First-principles data

With DFT-PBEsol, we obtain for AlBiTi$_2$O$_6$ [R3, No. 146] a formation energy of -2.45 eV/atom.
Calculations on the point defect Cu$_{S}^{0}$ (next to 1 Al and 3 Cr) in Cr$_4$AlCuS$_8$ [I$\bar{4}$m2, No. 119] (calculated in a cell of 28 atoms) with DFT-PBE (remark: doubtful: the moment doesn't fit the electron count, so bands are partly filled on this k-mesh) yield a calculated energy of the lowest unoccupied state relative to the highest occupied state of 0.000 eV.
Calculations on a neutral Cr-on-Mo antisite in MoCr2Si6 [C222] (36-atom cell, from the pure elements) with TPSS (remark: doubtful: it includes the strain energy of another functional's geometry) yield an energy of formation of 0.23 eV.
Calculations on YF$_3$ [Pm$\bar{3}$m, No. 221] with DFT-r2SCAN yield a lattice parameter along the a axis of 4.350 angstrom.
With DFT-PBEsol, we obtain for RuBiO$_3$ [R3c, No. 161] a bulk modulus K of 201 GPa.
With DFT-PBEsol, we obtain for the (100) surface plane of TiHfO$_4$ [P$\bar{4}$2$_1$m, No. 113] (slab thickness = 4.7 Å) a CBM depth below vacuum of 4.11 eV.
Calculations on a freestanding sheet of Ga$_2$TeS with DFT-PBE (remark: doubtful) yield a CBM depth below vacuum of 4.61 eV.
Calculations on Cd5HgZn2Se8 [P3m1] with DFT-PBE yield a lattice parameter along the a axis of 4.302 angstrom and a c-axis lattice parameter of 28.33 angstrom.
With DFT-PBE, we obtain for Pd substituting for Au (next to 10 Au and 2 Sn) in Au5Sn [R32] (5% Pd) a density of states within about 0.4 eV of the Fermi energy of 0.303 states/eV per atom.
With DFT-PBE, we obtain for Zr$_3$STe$_5$ [P3m1, No. 156] a density of states within about 0.4 eV of the Fermi energy of 0.308 states/eV per atom.
Calculations on Fe substituting for Pt in PtZnSn2 [P-3m1] (1 in 9) with MACE-MPA-0 (machine-learned potential) yield a substitutional energy of 1.64 eV.
Calculations on Pb$_2$Si$_4$C$_3$Ge$_3$ [Cm, No. 8] with DFT-PBE yield a density of states within about 0.4 eV of the Fermi energy of 0.285 states/eV per atom.
Calculations on In10AlGaN12 [I-42m] with SCAN yield a mixing enthalpy with respect to P$\bar{4}$m2 In$_5$AlN$_6$ and P$\bar{4}$m2 In$_5$GaN$_6$ of -0.130 meV/atom.
Calculations on a freestanding sheet of TiZrHfSe$_6$ [R3, No. 146] (1-layer slab) with RPBE yield an E$_{vac}$ − E$_{VBM}$ of 5.20 eV.
With PET-OMat-S (machine-learned potential), we obtain for the (010) surface plane of Al$_5$Cu$_3$Ni$_2$ [Cm, No. 8] (slab thickness = 4.0 Å) a surface energy σ of 1.46 J m-2.
With DFT-HSE06, we obtain for a freestanding sheet of WPCl (remark: doubtful) a CBM depth below vacuum of 5.23 eV.